Relaxed structures from a DFT study of interstitial F at the P core of the 30° Shockley partial in AlP (F-43m)

They can include metastable forms and reference structures, such as a clean host or a free molecule. Learned potentials proposed many of the starting structures, and made any amorphous part.

The defect in the dipole's cell (Al288FP288, charge -1), relaxed in r2SCAN:
577
Lattice="20.7067 -18.9869 0.9243 19.6401 18.9869 -0.847 0 0 15.4947" pbc="T T T"
P 12.068 9.064 -0.357
Al 12.076 6.664 -0.276
Al 27.74 9.867 -0.305
P 16.597 5.92 -0.193
P 23.322 5.913 -0.17
Al 18.836 6.701 -0.164
Al 25.55 6.697 -0.225
P 18.815 9.073 -0.18
P 25.518 9.066 -0.229
Al 14.316 9.856 -0.24
Al 21.052 9.858 -0.176
P 14.346 12.235 -0.221
Al 23.288 13.019 -0.172
P 21.162 2.754 -0.087
Al 23.389 3.543 -0.113
Al 16.661 3.552 -0.132
P 21.056 12.23 -0.142
Al 16.594 13.025 -0.148
P 16.661 15.398 -0.062
P 23.313 15.39 -0.098
Al 14.648 0.385 0.019
Al 21.275 0.385 0.028
Al 18.911 16.204 -0.041
Al 12.546 -2.863 0.244
Al 25.948 -2.758 0.217
P 28.295 -6.7 0.369
Al 10.355 -6.088 0.448
P 30.562 -3.472 0.362
Al 30.543 -5.868 0.459
P 10.383 -3.769 0.453
P 8.096 -6.767 0.571
Al 5.89 -2.789 0.685
Al 32.833 -2.723 0.794
P 5.941 -0.409 0.826
Al 3.784 0.427 0.927
P 39.811 -0.407 1.026
Al 37.59 0.393 1.088
P 33.005 -0.367 1.178
P 4.079 2.785 1.159
Al 6.355 3.552 1.225
P 6.417 5.927 1.321
Al 33.314 3.613 1.416
P 10.882 2.784 1.532
P 33.352 5.976 1.455
Al 8.681 6.69 1.491
P 9.338 -0.556 1.628
P 31.088 2.92 1.571
Al 28.885 6.758 1.598
P 28.87 9.117 1.615
Al 10.947 9.893 1.552
P 13.213 5.799 1.654
P 26.675 5.925 1.706
Al 15.425 6.671 1.729
P 15.442 9.057 1.703
Al 24.406 9.858 1.717
P 24.402 12.229 1.748
P 29.005 -0.419 1.849
P 17.795 2.766 1.837
P 24.514 2.757 1.827
Al 13.245 3.305 1.772
Al 20.028 3.544 1.838
Al 26.734 3.551 1.76
P 19.969 5.916 1.778
Al 22.202 6.701 1.766
P 22.174 9.073 1.756
Al 17.685 9.854 1.755
P 17.707 12.23 1.789
Al 19.947 13.025 1.805
Al 24.645 0.388 1.936
Al 11.53 0.481 1.921
P 20.003 15.399 1.888
Al 22.241 16.204 1.865
P 15.708 -0.393 2.025
P 22.421 -0.405 1.968
Al 17.923 0.395 1.982
F 13.162 1.343 2.036
P 18.091 -16.218 2.127
Al 20.323 -15.418 2.089
P 20.325 -3.558 2.102
Al 15.842 -2.753 2.133
Al 22.559 -2.771 2.106
P 20.391 -13.044 2.165
Al 22.632 -12.255 2.172
Al 15.939 -12.238 2.224
P 15.943 -9.871 2.248
P 22.655 -9.881 2.2
Al 18.174 -9.083 2.203
Al 24.901 -9.094 2.242
P 18.151 -6.715 2.187
P 24.892 -6.721 2.214
Al 20.384 -5.926 2.169
P 13.626 -3.571 2.227
P 27.095 -3.556 2.191
Al 29.337 -2.732 2.228
Al 31.064 0.644 2.171
Al 13.675 -5.937 2.267
Al 27.138 -5.925 2.282
Al 9.242 -2.86 2.301
P 29.407 -9.904 2.378
Al 11.47 -9.11 2.377
P 11.456 -6.751 2.408
P 31.669 -6.7 2.425
Al 6.988 -5.97 2.519
Al 33.929 -5.94 2.629
P 7.013 -3.606 2.569
Al 7.293 0.385 2.617
P 33.983 -3.566 2.714
Al 36.252 -2.783 2.806
P 2.748 -0.406 2.87
Al 0.538 0.402 2.925
P 36.466 -0.415 3.002
Al 34.245 0.363 3.102
P 7.516 2.717 3.152
P 34.392 2.756 3.318
Al 32.24 6.745 3.412
Al 9.793 3.477 3.457
Al 30.033 3.678 3.543
P 9.812 5.872 3.461
P 29.994 6.028 3.53
Al 12.079 6.664 3.534
P 12.068 9.064 3.507
Al 25.555 6.71 3.646
P 25.526 9.08 3.644
Al 14.314 9.861 3.625
Al 27.751 9.883 3.565
P 27.856 2.758 3.688
P 16.613 5.944 3.679
P 23.328 5.918 3.702
Al 18.848 6.716 3.709
P 18.825 9.085 3.694
Al 21.061 9.869 3.697
P 14.338 12.242 3.653
P 21.071 12.242 3.731
Al 16.587 13.026 3.727
Al 23.306 13.033 3.7
Al 27.964 0.371 3.82
P 14.502 2.846 3.825
P 21.167 2.758 3.784
Al 23.39 3.547 3.756
Al 16.717 3.582 3.79
P 16.644 15.4 3.819
P 23.364 15.41 3.772
Al 18.892 16.202 3.835
P 19.082 -0.401 3.91
P 25.74 -0.405 3.902
Al 21.297 0.389 3.893
Al 14.491 0.457 3.916
P 21.429 -16.211 4.02
Al 23.676 -15.414 4.028
Al 19.197 -2.767 4.03
Al 16.973 -15.425 4.077
P 17.04 -13.048 4.146
P 23.75 -13.041 4.112
Al 19.272 -12.253 4.108
P 19.29 -9.879 4.137
Al 21.528 -9.089 4.133
P 21.512 -6.718 4.114
Al 17.031 -5.928 4.125
Al 23.754 -5.932 4.137
P 16.975 -3.562 4.063
P 23.698 -3.563 4.063
Al 25.938 -2.765 4.097
P 12.247 -0.45 4.075
Al 26.003 -12.256 4.174
P 26.034 -9.877 4.191
Al 14.828 -9.092 4.196
P 14.807 -6.728 4.186
P 28.298 -6.696 4.242
P 30.575 -3.461 4.23
Al 12.49 -2.783 4.167
P 12.603 -9.886 4.283
Al 28.287 -9.084 4.291
Al 10.305 -5.921 4.328
Al 30.547 -5.862 4.329
P 10.254 -3.523 4.34
P 8.093 -6.74 4.444
Al 5.966 -2.786 4.548
P 6.235 -0.411 4.634
Al 32.867 -2.751 4.656
Al 3.969 0.394 4.765
Al 31.127 0.644 4.764
P 39.748 -0.408 4.91
Al 37.533 0.395 4.978
P 4.109 2.765 5.027
P 33.195 -0.429 5.071
Al 6.371 3.541 5.082
P 6.426 5.92 5.185
Al 33.337 3.619 5.281
P 33.36 5.981 5.332
Al 8.684 6.695 5.36
Al 10.945 9.894 5.418
P 10.995 2.689 5.484
P 31.13 2.9 5.457
P 13.197 5.925 5.536
Al 28.88 6.767 5.481
P 28.868 9.124 5.49
Al 26.726 3.555 5.611
P 26.671 5.929 5.576
Al 15.456 6.698 5.6
Al 22.206 6.701 5.64
P 15.446 9.075 5.575
P 22.173 9.072 5.631
Al 17.692 9.861 5.627
Al 24.405 9.853 5.592
P 24.394 12.221 5.627
P 17.839 2.76 5.727
P 24.507 2.759 5.698
Al 20.06 3.547 5.723
Al 13.256 3.553 5.654
P 19.975 5.918 5.652
P 17.712 12.235 5.659
Al 19.952 13.028 5.674
Al 22.247 16.211 5.722
P 15.73 -0.398 5.82
P 29.184 -0.355 5.753
Al 17.946 0.39 5.825
Al 24.617 0.389 5.82
P 20.009 15.402 5.751
P 22.402 -0.408 5.85
P 18.076 -16.217 6.001
Al 20.312 -15.416 5.963
P 20.387 -13.042 6.038
Al 22.627 -12.246 6.046
Al 20.384 -5.928 6.045
P 20.323 -3.56 5.981
Al 15.852 -2.758 5.987
Al 22.556 -2.773 5.982
Al 15.944 -12.235 6.097
P 15.945 -9.868 6.127
P 22.656 -9.873 6.072
Al 18.175 -9.083 6.079
Al 24.903 -9.086 6.116
P 18.151 -6.714 6.065
P 24.901 -6.711 6.087
Al 13.684 -5.954 6.127
P 13.644 -3.593 6.068
P 27.12 -3.535 6.061
Al 29.367 -2.696 6.101
Al 11.237 0.368 6.055
Al 11.47 -9.113 6.219
P 11.458 -6.755 6.213
Al 27.148 -5.911 6.155
P 29.407 -9.903 6.251
P 31.667 -6.699 6.297
Al 6.981 -5.988 6.404
Al 9.202 -2.891 6.402
Al 33.926 -5.938 6.511
P 6.979 -3.628 6.483
P 33.972 -3.564 6.61
Al 36.239 -2.777 6.69
P 2.775 -0.397 6.67
Al 7.12 0.417 6.71
Al 0.556 0.402 6.751
P 36.428 -0.406 6.916
Al 34.208 0.413 7.037
P 7.504 2.755 7.036
P 9.206 -0.582 7.086
P 34.395 2.785 7.203
Al 9.81 3.482 7.345
P 9.809 5.875 7.332
Al 32.234 6.756 7.284
Al 30.01 3.635 7.393
P 29.999 5.998 7.394
Al 12.057 6.708 7.442
P 12.063 9.094 7.388
Al 27.744 9.872 7.442
Al 25.554 6.701 7.523
P 25.522 9.07 7.52
Al 14.319 9.866 7.502
P 14.346 12.243 7.526
Al 27.987 0.416 7.638
P 14.435 2.757 7.599
P 27.827 2.781 7.552
Al 23.4 3.545 7.638
Al 16.672 3.555 7.626
P 16.601 5.923 7.552
P 23.326 5.915 7.579
Al 18.842 6.702 7.581
P 18.816 9.074 7.567
Al 21.054 9.859 7.571
P 21.056 12.231 7.605
Al 16.596 13.028 7.599
Al 23.288 13.018 7.575
P 23.31 15.39 7.648
P 25.768 -0.396 7.749
P 21.177 2.754 7.67
P 16.661 15.401 7.686
Al 18.911 16.206 7.705
P 19.055 -0.401 7.792
Al 14.699 0.397 7.775
Al 21.281 0.384 7.776
P 21.433 -16.211 7.885
Al 23.681 -15.415 7.889
P 16.962 -3.557 7.937
P 23.708 -3.558 7.934
Al 19.19 -2.768 7.907
P 12.533 -0.444 7.867
Al 16.98 -15.42 7.958
P 17.043 -13.045 8.021
P 23.751 -13.042 7.976
Al 19.274 -12.251 7.984
Al 26.005 -12.264 8.04
P 19.294 -9.878 8.01
Al 21.531 -9.088 8.007
P 21.518 -6.716 7.986
Al 17.023 -5.926 8
Al 23.758 -5.928 8.009
Al 12.561 -2.817 8.016
Al 25.948 -2.757 7.962
P 26.034 -9.883 8.062
Al 14.819 -9.089 8.072
P 14.795 -6.722 8.066
P 28.294 -6.7 8.116
P 30.562 -3.472 8.108
P 12.584 -9.863 8.158
Al 28.285 -9.087 8.164
Al 10.363 -6.076 8.195
Al 30.543 -5.867 8.203
P 10.399 -3.751 8.202
P 8.103 -6.76 8.319
Al 5.886 -2.792 8.429
Al 32.833 -2.723 8.54
P 5.932 -0.409 8.562
Al 3.775 0.429 8.668
P 39.81 -0.406 8.772
Al 37.589 0.393 8.835
P 33.005 -0.367 8.925
P 4.085 2.786 8.904
Al 6.364 3.554 8.966
P 6.417 5.928 9.068
Al 33.314 3.613 9.163
P 33.353 5.975 9.201
Al 8.68 6.689 9.239
P 11.026 2.72 9.342
P 31.088 2.919 9.318
Al 28.886 6.76 9.346
Al 10.94 9.905 9.303
P 9.253 -0.59 9.36
P 13.211 5.921 9.399
P 28.871 9.119 9.364
Al 13.27 3.546 9.485
Al 26.739 3.552 9.509
P 19.967 5.915 9.526
P 26.676 5.926 9.454
Al 15.461 6.702 9.476
Al 22.201 6.7 9.515
P 15.448 9.078 9.451
P 22.172 9.071 9.504
Al 17.693 9.862 9.503
Al 24.404 9.856 9.465
P 17.709 12.236 9.537
P 24.399 12.226 9.495
P 29.006 -0.419 9.597
P 17.801 2.758 9.583
P 24.52 2.757 9.578
Al 20.035 3.544 9.589
Al 19.949 13.027 9.552
P 20.003 15.4 9.635
Al 22.239 16.205 9.612
P 22.427 -0.407 9.715
Al 11.363 0.389 9.711
Al 17.942 0.391 9.729
Al 24.649 0.388 9.683
Al 20.32 -15.417 9.835
P 20.331 -3.561 9.849
P 15.721 -0.401 9.771
P 18.089 -16.218 9.874
P 20.39 -13.044 9.911
Al 22.63 -12.253 9.918
P 22.654 -9.879 9.946
Al 18.176 -9.087 9.949
P 18.155 -6.719 9.931
Al 20.388 -5.929 9.916
P 27.095 -3.554 9.938
Al 15.854 -2.768 9.878
Al 22.564 -2.773 9.853
Al 31.065 0.644 9.918
Al 15.94 -12.242 9.97
P 15.946 -9.877 9.993
Al 24.899 -9.092 9.988
P 24.892 -6.719 9.961
Al 13.678 -5.944 10.014
Al 27.137 -5.923 10.028
P 13.636 -3.574 9.975
Al 29.337 -2.733 9.976
P 29.406 -9.905 10.125
Al 11.471 -9.108 10.125
Al 9.23 -2.894 10.054
P 11.456 -6.746 10.157
P 31.667 -6.692 10.174
Al 6.985 -5.977 10.266
P 7.001 -3.612 10.317
Al 33.929 -5.937 10.377
Al 7.244 0.399 10.371
P 33.984 -3.563 10.462
Al 36.253 -2.782 10.554
P 2.748 -0.405 10.616
Al 0.536 0.403 10.671
P 36.467 -0.414 10.751
Al 34.246 0.363 10.849
P 7.538 2.722 10.887
P 34.391 2.755 11.066
Al 9.826 3.464 11.219
P 9.814 5.863 11.202
Al 32.24 6.744 11.159
Al 30.035 3.678 11.291
P 29.994 6.028 11.277
Al 12.062 6.695 11.315
P 12.064 9.084 11.26
Al 27.752 9.885 11.313
P 27.858 2.758 11.437
P 16.593 5.911 11.427
P 23.327 5.918 11.45
Al 25.555 6.711 11.394
P 18.816 9.071 11.441
P 25.527 9.082 11.392
Al 14.316 9.866 11.379
Al 21.055 9.861 11.445
P 14.338 12.246 11.402
Al 23.302 13.029 11.448
P 14.403 2.751 11.451
P 21.169 2.756 11.532
Al 16.653 3.538 11.501
Al 23.392 3.547 11.505
Al 18.835 6.697 11.458
P 21.067 12.236 11.478
Al 16.588 13.028 11.476
P 23.358 15.407 11.519
Al 21.304 0.387 11.641
Al 27.965 0.37 11.569
P 16.645 15.401 11.567
Al 18.893 16.203 11.583
P 19.089 -0.406 11.658
P 25.741 -0.405 11.651
Al 14.537 0.389 11.678
P 21.427 -16.21 11.765
Al 16.973 -15.426 11.825
Al 23.673 -15.411 11.77
P 16.984 -3.571 11.807
P 23.7 -3.563 11.812
Al 19.204 -2.772 11.778
Al 25.939 -2.765 11.845
P 12.273 -0.407 11.766
P 17.04 -13.049 11.894
P 23.748 -13.039 11.857
Al 19.272 -12.253 11.856
Al 25.999 -12.251 11.918
P 19.29 -9.879 11.885
P 26.033 -9.873 11.936
Al 14.831 -9.101 11.94
Al 21.528 -9.089 11.881
P 14.813 -6.739 11.927
P 21.512 -6.718 11.862
Al 17.036 -5.936 11.87
Al 23.754 -5.932 11.886
Al 12.493 -2.773 11.896
P 12.603 -9.888 12.03
Al 28.284 -9.079 12.035
P 28.297 -6.691 11.987
P 30.575 -3.459 11.979
Al 10.309 -5.914 12.08
Al 30.546 -5.86 12.08
P 10.257 -3.508 12.094
P 8.096 -6.735 12.192
Al 5.959 -2.789 12.298
Al 32.868 -2.75 12.404
P 6.225 -0.413 12.389
Al 3.961 0.396 12.514
Al 31.128 0.643 12.511
P 39.75 -0.408 12.658
Al 37.534 0.395 12.726
P 33.196 -0.428 12.819
P 4.105 2.767 12.764
Al 6.365 3.548 12.816
P 6.423 5.926 12.925
Al 33.338 3.619 13.029
P 33.361 5.98 13.079
Al 8.68 6.707 13.098
P 10.968 2.693 13.242
P 31.131 2.9 13.205
Al 28.88 6.766 13.228
P 28.867 9.122 13.237
Al 10.946 9.894 13.18
P 13.197 5.903 13.275
P 26.67 5.928 13.323
P 15.444 9.068 13.323
Al 24.402 9.852 13.339
P 17.808 2.756 13.448
P 24.506 2.758 13.446
Al 13.24 3.525 13.355
Al 26.725 3.554 13.359
P 19.967 5.913 13.4
Al 15.451 6.689 13.352
Al 22.2 6.698 13.387
P 22.17 9.068 13.378
Al 17.689 9.856 13.375
P 17.711 12.231 13.407
P 24.393 12.22 13.374
Al 19.951 13.026 13.422
P 29.185 -0.355 13.502
Al 20.037 3.542 13.458
P 20.009 15.4 13.499
Al 22.247 16.21 13.472
P 15.741 -0.417 13.577
P 22.403 -0.409 13.6
Al 17.949 0.388 13.569
Al 24.618 0.388 13.568
P 18.077 -16.217 13.749
Al 20.312 -15.416 13.711
P 20.323 -3.56 13.732
Al 15.853 -2.778 13.73
Al 22.556 -2.774 13.731
P 20.386 -13.042 13.786
Al 15.945 -12.236 13.846
Al 22.627 -12.246 13.794
P 22.656 -9.873 13.82
Al 18.175 -9.084 13.827
P 18.151 -6.715 13.814
P 24.9 -6.711 13.836
Al 20.384 -5.928 13.795
P 13.646 -3.611 13.79
P 27.12 -3.535 13.81
Al 29.367 -2.696 13.85
Al 11.206 0.367 13.772
P 15.945 -9.869 13.875
Al 24.902 -9.086 13.865
Al 13.686 -5.968 13.862
Al 27.148 -5.911 13.903
P 29.406 -9.894 13.99
Al 11.469 -9.116 13.965
P 11.458 -6.759 13.96
P 31.667 -6.699 14.049
Al 6.979 -5.987 14.152
P 6.976 -3.627 14.23
Al 9.197 -2.879 14.16
Al 33.926 -5.938 14.262
P 33.973 -3.564 14.359
Al 36.24 -2.777 14.439
P 2.777 -0.398 14.422
Al 0.558 0.402 14.501
Al 7.118 0.417 14.466
P 36.429 -0.406 14.664
P 9.2 -0.575 14.845
Al 34.209 0.413 14.785
P 7.467 2.761 14.77
P 34.396 2.785 14.951
Al 32.234 6.755 15.031
Al 9.747 3.524 15.075
Al 30.01 3.634 15.14
P 9.799 5.906 15.06
P 29.999 5.997 15.141
P 14.441 2.757 15.278
P 27.826 2.781 15.3
Al 27.986 0.416 15.386
P 12.5 -0.532 15.501
P 19.049 -0.398 15.541
P 25.767 -0.397 15.498
P 21.434 -16.211 15.631
Al 23.683 -15.415 15.634
Al 16.981 -15.419 15.706
P 23.752 -13.042 15.723
Al 19.275 -12.25 15.733
P 21.517 -6.716 15.736
Al 17.02 -5.924 15.748
P 16.957 -3.556 15.689
P 23.707 -3.558 15.683
Al 19.184 -2.765 15.654
P 17.044 -13.044 15.77
Al 26.007 -12.265 15.787
P 19.294 -9.878 15.759
P 26.035 -9.884 15.809
Al 14.817 -9.087 15.819
Al 21.531 -9.088 15.756
P 14.792 -6.72 15.812
Al 23.758 -5.928 15.758
P 12.584 -9.864 15.904
Al 28.285 -9.089 15.912
